acid dissociation [ScCl(H₂O)₇]²⁺ ⇌ [ScCl(OH)(H₂O)₄]⁺ + 2 H₂O + H⁺ in water by LC-ωPBE-D3(BJ)/SMD//B3LYP-D4 with no outer waters and a literature proton hydration energy (remark: the same calculation in ωB97M-V/SMD missed its lab check; the method's mean absolute error on like measurements is 4.1 log units) → pKa at 25 °C -3.9
ionization equilibrium [Co(C₂H₇O₇P₂)(H₂O)₄]⁺ ⇌ H⁺ + [Co(C₂H₆O₇P₂)(H₂O)₄] in aqueous media, ligand, in any protonation state: 1-hydroxyethane-1,1-diphosphonate by ωB97M-V/SMD//B3LYP-D4 with no outer waters and a literature proton hydration energy (remark: this method missed its lab check; the method's mean absolute error on like measurements is 4.1 log units) → pKa at 25 °C -3.4, standard Gibbs energy of reaction at 25 °C -19.4 kJ/mol
loss of H⁺ from the neutral complex [PdCl₂(H₂O)₂] to give [PdCl₂(OH)(H₂O)]⁻ in water by r²SCAN-D4/SMD//B3LYP-D4 with no outer waters and a literature proton hydration energy (remark: the same calculation in ωB97M-V/SMD missed its lab check; the method's mean absolute error on like measurements is 4.0 log units) → pKa at 25 °C 5.6
aqueous equilibrium [Ni(C4H5O6)(H2O)4]⁺ + H2O ⇌ [Ni(C4H4O6)(H2O)5] + H⁺, ligand, in any protonation state: L-tartrate by ωB97M-V/SMD//B3LYP-D4 with 12 explicit outer waters (remark: this method missed its lab check; the method's mean absolute error on like measurements is 1.6 log units) → pKa at 25 °C 2.3, standard Gibbs energy of reaction at 25 °C 13.1 kJ/mol
proton dissociation step [Ga(C₂H₃N₃)(H₂O)₅]^3+ <=> [Ga(C₂H₃N₃)(OH)(H₂O)₄]^2+ + H^+ in water, ligand, in any protonation state: 1,2,4-triazole by r²SCAN-D4/SMD//B3LYP-D4 with no outer waters and a literature proton hydration energy (remark: the same calculation in ωB97M-V/SMD missed its lab check; the method's mean absolute error on like measurements is 4.0 log units) → pKa at 25 °C -3.2
aqueous-phase deprotonation step [GeF₃(OH)(H₂O)₂] → [GeF₃(OH)₂]⁻ + H₂O + H⁺ by r²SCAN-D4/SMD//B3LYP-D4 with 12 explicit outer waters (remark: the same calculation in ωB97M-V/SMD missed its lab check; the method's mean absolute error on like measurements is 2.6 log units) → pKa at 25 °C 4.3
acid dissociation [Pb(C₃H₄N₂)(H₂O)₅]²⁺ ⇌ [Pb(C₃H₄N₂)(OH)(H₂O)₂]⁺ + 2 H₂O + H⁺ in water, ligand, in any protonation state: pyrazole by ωB97M-V/SMD//B3LYP-D4 with 12 explicit outer waters (remark: this method missed its lab check; the method's mean absolute error on like measurements is 1.6 log units) → pKa at 25 °C 8.0, standard Gibbs energy of reaction at 25 °C 45.6 kJ/mol
the aqueous equilibrium [Cr(C3H4N2)(H2O)5]³⁺ ⇌ [Cr(C3H4N2)(OH)(H2O)4]²⁺ + H⁺, ligand, in any protonation state: pyrazole by ωB97M-V/SMD//B3LYP-D4 with 12 explicit outer waters (remark: this method missed its lab check; the method's mean absolute error on like measurements is 1.6 log units) → pKa at 25 °C 2.4, standard Gibbs energy of reaction at 25 °C 13.9 kJ/mol
aqueous equilibrium HCl ⇌ Cl⁻ + H⁺ by r²SCAN-D4/SMD//B3LYP-D4 with 12 explicit outer waters (remark: the method's mean absolute error on like measurements is 2.0 log units; a species often fell apart among outer waters) → pKa at 25 °C -7.1
loss of H⁺ from [Zr(OH)₅(H₂O)]⁻ to give [Zr(OH)₆]²⁻ in aqueous solution by DLPNO-CCSD(T)/CBS//B3LYP-D4 plus ωB97M-V/SMD solvation with no outer waters and a literature proton hydration energy (remark: the same calculation in ωB97M-V/SMD missed its lab check; the method's mean absolute error on like measurements is 4.4 log units) → pKa at 25 °C 15.2
dissociation of C₅H₈NO₄⁻ into H⁺ and C₅H₇NO₄²⁻ in water, ligand, in any protonation state: L-glutamate by ωB97M-V/C-PCM//B3LYP-D4 with no outer waters and a literature proton hydration energy (remark: the same calculation in ωB97M-V/SMD missed its lab check) → pKa at 25 °C 15.8
proton dissociation step [Co(NH₃)₃(H₂O)₃]^3+ <=> [Co(NH₃)₃(OH)(H₂O)₂]^2+ + H^+ in water by ωB97M-V/C-PCM//B3LYP-D4 with no outer waters and a literature proton hydration energy (remark: the same calculation in ωB97M-V/SMD missed its lab check; a species may have a lower form) → pKa at 25 °C -6.6
aqueous-phase deprotonation step [SbF₂(OH)(H₂O)₂] → [SbF₂(OH)₂]⁻ + H₂O + H⁺ by PBE0-D3(BJ)/SMD//B3LYP-D4 with 12 explicit outer waters (remark: the same calculation in ωB97M-V/SMD missed its lab check; the method's mean absolute error on like measurements is 2.2 log units; a structure keeps a stray imaginary mode) → pKa at 25 °C 2.8
reaction [Cu(NO₃)(H₂O)₃] ⇌ [Cu(NO₃)(OH)]⁻ + 2 H₂O + H⁺ in aqueous solution, ligand, in any protonation state: nitrate by LC-ωPBE-D3(BJ)/SMD//B3LYP-D4 with no outer waters and a literature proton hydration energy (remark: the same calculation in ωB97M-V/SMD missed its lab check; the method's mean absolute error on like measurements is 4.1 log units) → pKa at 25 °C 6.6
the aqueous equilibrium [PdCl(H2O)3]⁺ ⇌ [PdCl(OH)(H2O)2] + H⁺ by ωB97M-V/SMD//B3LYP-D4 with 12 explicit outer waters plus a DLPNO-CCSD(T) correction found without them (remark: the same calculation in ωB97M-V/SMD missed its lab check; the method's mean absolute error on like measurements is 1.9 log units) → pKa at 25 °C 4.4
aqueous-phase deprotonation step [Cu(C₂HO₄)(H₂O)₂] → [Cu(C₂O₄)(H₂O)]⁻ + H₂O + H⁺, ligand, in any protonation state: oxalate by ωB97M-V/SMD//B3LYP-D4 with 12 explicit outer waters plus a DLPNO-CCSD(T) correction found without them (remark: the same calculation in ωB97M-V/SMD missed its lab check; the method's mean absolute error on like measurements is 1.9 log units) → pKa at 25 °C 1.9
the aqueous equilibrium H4P2O7 ⇌ H3P2O7⁻ + H⁺, ligand, in any protonation state: pyrophosphate by PBE0-D3(BJ)/SMD//B3LYP-D4 with no outer waters and a literature proton hydration energy (remark: the same calculation in ωB97M-V/SMD missed its lab check; the method's mean absolute error on like measurements is 3.8 log units) → pKa at 25 °C -0.9
reaction [Ga(C₂H₃O₂)(H₂O)₅]²⁺ ⇌ [Ga(C₂H₃O₂)(OH)(H₂O)₄]⁺ + H⁺ in aqueous solution, ligand, in any protonation state: acetate by r²SCAN-D4/SMD//B3LYP-D4 with no outer waters and a literature proton hydration energy (remark: the same calculation in ωB97M-V/SMD missed its lab check; the method's mean absolute error on like measurements is 4.0 log units) → pKa at 25 °C -0.4
reaction [Ni(NH₃)₃(H₂O)₃]²⁺ ⇌ [Ni(NH₃)₃(OH)(H₂O)₂]⁺ + H⁺ in aqueous solution by r²SCAN-D4/SMD//B3LYP-D4 with no outer waters and a literature proton hydration energy (remark: the same calculation in ωB97M-V/SMD missed its lab check; the method's mean absolute error on like measurements is 4.0 log units) → pKa at 25 °C 13.0
loss of H⁺ from the neutral complex [MoO₂(H₂PO₄)(OH)(H₂O)₂] to give [MoO₂(HPO₄)(OH)(H₂O)₂]⁻ in water, ligand, in any protonation state: phosphate by LC-ωPBE-D3(BJ)/SMD//B3LYP-D4 with no outer waters and a literature proton hydration energy (remark: the same calculation in ωB97M-V/SMD missed its lab check; the method's mean absolute error on like measurements is 4.1 log units) → pKa at 25 °C 0.4